Calculations on an As_Sb center in CaPtSb (space group Pnma, No. 62) (25% As) with hybrid DFT (HSE06) yield a density of states within about 0.4 eV of the Fermi energy of 0.335 states/eV per atom.
With hybrid DFT (HSE06), we obtain for a V_In⁰ center (site 3 of 3) in SrPd6In6 (space group C2/m, No. 12) (26-atom cell) a density of states within about 0.4 eV of the Fermi energy of 0.404 states/eV per atom.